Calculated properties

- TiGe2 [Fddd], cleavage on the (001) plane, C54 structure, axes b < a < c, cut between atomic planes 2.19 Å apart, with Ti and Ge outermost on both sides, reconstructed in a cell of 5.04 × 8.63 Å: PBEsol on rescaled r²SCAN geometries (remark: not checked against measurements; the slab may have begun to change phase, so it may depend on the thickness) Griffith work of fracture after relaxation (both fracture surfaces together, lowest-energy structure identified by r2SCAN) 3.70 J m⁻²
- a shorted capacitor of tetragonal (P4mm) PbTiO3 (001) between SrO-ended SrRuO3(001) electrodes, 17 cation planes thick, ending in TiO2, cubic perovskite SrRuO3 strained to fit the film, abrupt single-domain model, with Nb in place of all the outermost cations at its top interface, polarized away from the top interface, reached by spontaneous reversal from the opposite polarity: PBEsol on r²SCAN+rVV10 geometries (remark: not checked against measurements; sensitive to the k-mesh; carriers spilled into the film in r2SCAN+rVV10, so barriers and fields reflect a pinned band edge, not the interface) out-of-plane electric field E<sub>z</sub> inside the film (negative if antiparallel to P) -1.7 MV/cm
- monoclinic HfO2(001) on amorphous SiO2, Si atom (bonded to 3 O at 1.69 to 1.75 Å and 1 Hf at 2.69 Å; 1.4 Å from the defect's centre; 0.6 Å into the amorphous SiO2 from the interface) at an O vacancy (charge -1; spin moment 1 μB; 0.6 Å into the amorphous SiO2 from the interface) in a stack: r²SCAN ΔSCF on HSE06 geometries (remark: atoms' shifts narrowly missed their lab check; one small model of the interface; the mean of any spin-split line; the frozen core made Si's shifts 12% too large in test molecules) defect-induced shift in the Si 2p binding energy of the same atom -1.75 eV
- O vacancy with added 2 F near the interface of SiO2 on relaxed Si0.25Ge0.75(001), 0.0 Å into the amorphous SiO2 from interface 1: hybrid DFT (HSE06) (remark: one site in one model; not checked against measurements) binding energy against dissociation into 2 free F atoms (positive = bound), with charge 0 conserved 9.66 eV, binding energy w.r.t. 2 gas-phase F atoms (positive when bound), Fermi level at the valence band edge of Si<sub>0.25</sub>Ge<sub>0.75</sub> 9.66 eV, energy to remove 2 F atoms to the free-atom limit, Fermi level at the Si<sub>0.25</sub>Ge<sub>0.75</sub> midgap 9.66 eV, energy released on binding 2 free F atoms, E<sub>F</sub> = E<sub>CBM</sub> of Si<sub>0.25</sub>Ge<sub>0.75</sub> 9.66 eV
- silicon (100)-(2×1) with a single fluorine on each dimer atom, etch step (*Si)2(*SiF)SiF + F(g) → (*Si)(*SiF)SiF2 + *Si• (F• breaking the Si-Si back bond), 1.18 nm² cell: r²SCAN+rVV10 (remark: the path was followed in a higher electronic state) ΔE<sub>ZPE</sub> for the reaction, from isolated reactants to product 0.06 eV
- the gas-phase protolysis MoH2Cp2 + (CH3)3CNH2 → MoH((CH3)3CNH)Cp2 + H2: transition-state theory with Eckart tunneling on PW6B95-D3(BJ)//ωB97X-D3(BJ) (remark: the same calculation in ωB97M-V missed its lab check on rates) log10(k<sub>∞</sub>/cm³ molecule⁻¹ s⁻¹) at 100 °C -53.8, log10(k<sub>∞</sub>/cm³ molecule⁻¹ s⁻¹) at 200 °C -45.6, log10(k<sub>∞</sub>/cm³ molecule⁻¹ s⁻¹) at 300 °C -40.3, log10(k<sub>∞</sub>/cm³ molecule⁻¹ s⁻¹) at 400 °C -36.5
- bare θ-TaN(0001), ending in Ta, C atom (in C2H6N; bonded to 3 H and N, and to Ta of the surface; one of 2 alike) of reacted SiMe2(NMe2)2 (split into C4H12NSi (on Ta) and C2H6N (on Ta)), coverage 1.12 per nm²: r²SCAN ΔSCF on r²SCAN+rVV10 geometries (remark: its lab check passed, but had no case like this; the surface is metastable, as it has a lower form; other products may be lower) C 1s binding energy (referenced to the Fermi level, calibrated to one measured line) 285.73 eV
- dissociation of adsorbed SiFI<sub>2</sub> into adsorbed SiFI and I on Ni/Si-terminated NiSi(010) (b < a < c setting): harmonic transition-state theory on rev-vdW-DF2 (remark: this method missed its lab check on barriers) log10 k<sub>fwd</sub> (s⁻¹) at 200 °C 11.0, log10 k<sub>fwd</sub> (s⁻¹) at 300 °C 11.1, log10 k<sub>fwd</sub> (s⁻¹) at 400 °C 11.2, log₁₀(k_−1/s⁻¹), reverse step, per site with θ = 1 for each reacting adsorbate, T = 300 °C 4.2
- α-cristobalite SiO<sub>2</sub>(101) with a single-silanol surface concentration of 4.9 × 10¹⁴ cm⁻², reaction Mg-O-H* + Ti(OMe)4 → Mg-O-Ti(OMe)3* + MeOH (next cycle's ligand exchange; following O-H* + MgCp2 → O-Mg(C5H5)* + CpH and then O-Mg(C5H5)* + H2O → O-Mg(OH)* + CpH; the grafted Mg is bonded to two O and one OH of the surface), 1.63 nm² cell: r²SCAN+rVV10 (remark: the starting surface has a lower form) zero-point energy correction to the activation barrier from the adsorbed state -0.11 eV, zero-point correction to E<sub>TS</sub> − E(separated reactants) -0.04 eV, zero-point correction to the adsorption energy of the unreacted molecule 0.07 eV, ΔE<sub>ZPE</sub> of reaction, separated products minus separated reactants 0.02 eV
- amorphous Ga-Zn oxide (Ga:Zn = 2:1), O atom (bonded to 2 Ga and 1 Zn; 2.66 Å from the defect) at an O vacancy with one H 3.6 Å away (charge -1; as H on metal; the missing O was bonded to 2 Ga and 1 Zn; the metals nearest to the vacant site are Ga at 1.5 Å, Ga at 1.6 Å, Zn at 2.1 Å, Ga at 3.2 Å and Ga at 3.2 Å): DFT (r2SCAN) (remark: such values missed their lab check; a learned potential made the glass; metals trap two of the electrons; includes a lasting rearrangement of the glass) C_Q(¹⁷O) 4.67 MHz, quadrupolar asymmetry 0.74
- AlN, Ge-Ge pair (Ge<sub>Al</sub>–Ge<sub>Al</sub>), charge -1, spin 1/2, about Cs symmetry, nucleus: Ge with 4 N at 1.88 to 2.01 Å, part of the defect and with the most spin: DD-PBE0 on HSE06 geometries (remark: this charge is never the stable one; the isotropic part lacks core polarization) isotropic hyperfine coupling A<sub>iso</sub> of the ⁷³Ge nucleus -616 MHz, ⁷³Ge dipolar hyperfine constant T (A∥ = a<sub>iso</sub> + 2T) -8.96 MHz
- short-circuited TiN(111)/Al<sub>0.67</sub>Sc<sub>0.33</sub>N(0001)/TiN(111) capacitor with a wurtzite film and Ti-terminated electrodes, 8 cation planes thick, ordered alloy with zigzag chains of the rarer cation, rock-salt TiN strained to fit the film, single domain, with Y in place of all the outermost cations at its top interface, polarized away from the top interface, planes counted from the interface that the polarization points away from: r²SCAN+rVV10 (remark: not checked against measurements; the electrode is strained by up to 5.6%) PDOS of cation plane 1 at the Fermi level 0.34 per eV per cation, PDOS of cation plane 2 at the Fermi level 0.078 per eV per cation, PDOS of cation plane 3 at the Fermi level 0.014 per eV per cation, PDOS of cation plane 4 at the Fermi level 0.0024 per eV per cation, PDOS of cation plane 5 at the Fermi level 0.00046 per eV per cation, PDOS of cation plane 6 at the Fermi level 0.00087 per eV per cation
- a shorted capacitor of polar (Pca21) Hf0.5Zr0.5O2 (001) between B-ended ZrB2(0001) electrodes, 8 cation planes thick, ordered alloy, AlB2-type ZrB2 strained to fit the film, abrupt single-domain model, polarization counted from cubic fluorite: r²SCAN+rVV10 (remark: this method missed its lab check; includes any change in the interface's bonding) change in the interfacial barrier E<sub>C</sub> − E<sub>F</sub> on ferroelectric switching (P away from minus toward the electrode) -0.80 eV, effective electrode screening length (λ<sub>eff</sub>) -0.054 angstrom
- first intermediate in the aqueous cleavage of the Si-N bond of Si(NH2)2-NH in the ring Si(NH2)2NH(SiH2NH)3 (a cluster model of silicon nitride) by acid hydrolysis with H3O⁺, 3 further explicit waters, etchant at 1 mol/L, associative path; at this point: adduct: ωB97M-V/SMD//B3LYP-D4 Wiberg bond index of the Si–N bond to the leaving group 0.77, partial charge on the central Si from IAO population analysis 1.72 e, IAO charge on the leaving N -1.18 e, Si-O WBO (newly formed bond) 0.41
- solid Ca(C5Me5)2(C4H10O) (C4H10O has SMILES CCOCC), molecular crystal, space group P212121, 4 formula units per primitive cell, hypothetical packing copied from the Sr analogue, an ordered model of a disordered crystal: rev-vdW-DF2 average Ca–O bond length 2.424 angstrom, average Ca–C bond length 2.678 angstrom, shortest intermolecular d(C···H) 2.44 angstrom, nearest H–H distance between neighbouring molecules 2.08 angstrom, nearest C–C distance between neighbouring molecules 3.40 angstrom
- amorphous multicomponent oxide with In, Ga and Zn cations in a mole ratio of 1:1:4, O atom (bonded to 2 In and 2 Zn; 3.45 Å from the defect) at an O vacancy holding one H (charge +1; as H on metal; the missing O was bonded to 1 In and 3 Zn; nearest metals Zn at 1.8 Å, Zn at 1.8 Å, Zn at 2.0 Å, In at 2.4 Å and Ga at 3.6 Å): DFT (r2SCAN) (remark: such values missed their lab check; a learned potential made the glass; the sign means little, as η is near 1) C_Q(¹⁷O) -2.69 MHz, quadrupolar asymmetry 0.94
- bare amorphous InGaZnO4, band of the antisymmetric C-H stretch of CH3 bonded to Ga (2 modes per cell) at the reacting site before the step AlMe2* → AlMe* + Me* (earlier: AlMe3 monomer dissociates at its bond to Me), 1.2 nm² cell: rev-vdW-DF2 (remark: one small patch, and a learned potential made the glass) mean bond length ⟨r⟩ of the stretching bonds 1.100 angstrom
- Ge(111), with one H on each top Ge atom, etch step (*Ge)GeBr3 + H(g) → *Ge• + GeHBr3(g) (H• breaking the last Ge-Ge back bond), 1.25 nm² cell: RPBE//r²SCAN+rVV10 (remark: r2SCAN+rVV10 missed its lab check on barriers; no saddle was found; semilocal DFT tends to lower or remove radicals' barriers) effective activation energy E<sub>a</sub>,eff (largest uphill climb from any state to a later one, desorption included) 0.00 eV
- amorphous-phase WO<sub>3</sub>, reaction W-O + H2O → W-OH + H-O of one molecule with one W-O bond, at one 1.76 Å bond picked for a low transition state, with the attacked W bonded to 5 O, and the leaving O to 2 W at an angle of 126° to the bond, in the product: r²SCAN+rVV10 (remark: a learned potential made the glass; other bonds change too; its cells are open ones, with large voids) W(attacked)–O(leaving) distance 2.28 angstrom, W(attacked)–O(molecule) distance 1.88 angstrom, O(molecule)–H(transferred) distance 2.31 angstrom, distance between the leaving O and the transferred H 0.97 angstrom
- gas-phase reaction MoF<sub>6</sub> + CH<sub>3</sub>SH → Mo(CH<sub>3</sub>S)F<sub>5</sub> + HF: ωB97X-D3(BJ) distance between the newly bonded Mo and S atoms in the first product 2.29 angstrom, Mo–S Mayer bond order in the first product (new bond) 1.40, Hirshfeld charge q(Mo) in the first product 0.99 e, length of the newly formed H–F bond in the second product 0.93 angstrom, Mayer bond order of the second product's new hydrogen–fluorine bond 0.97
- HfN [Fm-3m], vacancy-mediated migration of Be, on Hf's site, paired with a vacancy of Hf: RPBE on r²SCAN geometries (remark: not checked against measurements; activation energies built on it missed their lab check) E<sub>m</sub> (3D) 3.24 eV, highest saddle-point energy for solute jumps, relative to the most stable solute–vacancy pair 0.77 eV
- Si<sub>2</sub>H<sub>6</sub> on the Si-terminated (110) surface of Mo<sub>3</sub>Si precovered with 5.9 I/nm², 1.35 nm² cell: rev-vdW-DF2 (remark: it may split as it lands) sum of net atomic Bader charges over the adsorbate -0.02 e, ΔΦ<sub>ads</sub> 0.02 eV, largest harmonic frequency of the adsorbed species 2159 cm⁻¹
- Si<sub>3</sub>N<sub>4</sub>(0001) (β phase, NH<sub>2</sub>: 6.0 nm⁻², NH: 6.0 nm⁻²), surface N atom (bonded to H and Si, and to Zr of the adsorbate; accepting an H bond from N; 0.1 Å above the adsorbate-free surface's top heavy atom) beside the adsorbed product of the step N-Zr(NEtMe)3* + NH3 → N-Zr(NH2)(NEtMe)2* + HNEtMe (earlier: Zr(NEtMe)4 binds at N-H and loses NEtMe as HNEtMe), coverage 0.67 per nm²: r²SCAN ΔSCF on r²SCAN+rVV10 geometries (remark: its lab check passed, but had no case like this; the product may have lower forms) N 1s core-level binding energy (CLBE, from the surface's pre-adsorption vacuum level, aligned to one measured peak) 400.16 eV, XPS chemical shift of N 1s from the substrate component -0.26 eV, initial-state part of BE(N 1s) − BE(substrate N 1s) -0.27 eV, N 1s XPS shift due to final-state effects, measured from the substrate's own peak 0.01 eV
- substrate-free film of 10 cation planes cut parallel to (110) from a halite-type GaN crystal (Fm-3m), 2×2 cell, with 5 H2O taken up on each face per 50 Å² cell: r²SCAN on r²SCAN+rVV10 geometries (remark: not checked against measurements) energy relative to bulk wurtzite (P63mc) and isolated H<sub>2</sub>O at 0 K 539.8 meV per cation, ΔE of the parent bulk phase versus wurtzite (P63mc) 929.5 meV per cation
- hydroxyl-covered (0001) face of alpha-Al<sub>2</sub>O<sub>3</sub> bearing 15.3 bridged OH groups per square nanometre, Si atom (in a molecule with no bond to the surface; bonded to N and 3 C) of intact adsorbed trimethyl(pyrrolidino)silane, coverage 0.73 per nm²: r²SCAN ΔSCF on r²SCAN+rVV10 geometries (remark: not checked against measurements) core-level Si 2p3/2 binding-energy shift (relative to Si bonded to N and 3 C in gaseous SiMe3(NC4H8)) -0.62 eV, initial-state part of the Si 2p3/2 shift (relative to Si bonded to N and 3 C in gaseous SiMe3(NC4H8)) 0.12 eV, final-state (screening) part of the Si 2p3/2 shift (relative to Si bonded to N and 3 C in gaseous SiMe3(NC4H8)) -0.74 eV
- bare Pt(111), surface Pt atom (bonded to H and 9 Pt; level with the adsorbate-free surface's top heavy atom; one of 4 alike) beside the adsorbed product of the step H2 → H* + H* (H2 dissociates at a bond to H), coverage 0.94 per nm²: r²SCAN on r²SCAN+rVV10 geometries (remark: the program warned about the relaxation's electronic state; the product may have lower forms) Pt Bader charge (ground state) -0.03 e, net Bader charge of the core-ionized platinum atom, core-hole charge included 0.03 e
- wurtzite ZnO [P63mc], Ce on Zn's site, charge +2, no free-carrier scattering, 1e20 defects/cm³, averaged over directions: PBEsol (partly with r²SCAN force constants) + T-matrix and Boltzmann transport (remark: the same calculation in r2SCAN missed its lab check on dopants that give free carriers; the defect's scattering is probably a little low) lattice thermal conductivity κ<sub>L</sub> at 200 K 29.3 W m⁻¹ K⁻¹, lattice thermal conductivity κ<sub>L</sub> at 400 K 17.3 W m⁻¹ K⁻¹, lattice thermal conductivity κ<sub>L</sub> at 600 K 12.1 W m⁻¹ K⁻¹
- a-InGaO (In:Ga = 2:1), Ga atom (bonded to 6 O; 2.55 Å from the defect) at interstitial H (charge -1; as a hydroxyl; nearest metals Ga at 2.6 Å, In at 2.7 Å, In at 2.7 Å, In at 2.8 Å and Ga at 3.0 Å): DFT (r2SCAN) (remark: such values missed their lab check; a learned potential made the glass; it may ionize in a larger cell; metals trap two of the electrons, and in HSE06 such forms are almost never as stable as charge +1; the sign means little, as η is near 1) quadrupole interaction constant C_Q of the ⁷¹Ga nucleus 20.0 MHz, quadrupolar asymmetry 0.91
- SiC [P6<sub>3</sub>mc], interstitial C at the C core of the Frank partial of vacancy type, 4H polytype, Burgers vector 1/4[0001], line along ⟨11-20⟩, fault plane (0001), lowest core structure found, one defect per 12.3 Å of line: DFT (r2SCAN) relaxation volume in the bulk, charge state 0 13.3 Å³
- reaction Ru(CH2CHCHCH2)(PhEt)* → Ru(PhEt)* + CH2CHCHCH2* on Ru(10-15) precovered with 5.9 O per nm², 1.69 nm² cell, PhEt: ethylbenzene: harmonic transition-state theory on r²SCAN+rVV10//rev-vdW-DF2 (remark: the same calculation in rev-vdW-DF2 missed its lab check on clean surfaces' barriers; the layer rearranges into a higher form than its reference, and a lower one may exist; the search may have missed a lower arrangement of the layer; may be too fast, as any rise to the separated fragments isn't counted) log10 k<sub>fwd</sub> (s⁻¹) at 200 °C 13.0, log10 k<sub>fwd</sub> (s⁻¹) at 300 °C 13.1, log10 k<sub>fwd</sub> (s⁻¹) at 400 °C 13.1, log10 of the reactive sticking coefficient at 300 °C, neglecting site blocking by the layer 0.0
- the aqueous cleavage of the Ge-O bond of GeH3-OH by F⁻, 3 further explicit waters, etchant at 1 mol/L, associative path: ωB97M-V/C-PCM//B3LYP-D4 (remark: this method missed its lab check) ΔG<sub>PC</sub> relative to isolated reactants (T = 25 °C) 95.1 kJ mol⁻¹
- a-InGaO (In:Ga = 1:1), O atom (bonded to 1 In and 2 Ga; 2.62 Å from the defect) at interstitial H (charge +1; as a hydroxyl; nearest metals Ga at 2.4 Å, Ga at 2.5 Å, Ga at 2.5 Å, Ga at 2.6 Å and In at 3.2 Å): DFT (r2SCAN) (remark: such values missed their lab check; a learned potential made the glass) C_Q(¹⁷O) 4.79 MHz, quadrupolar asymmetry 0.27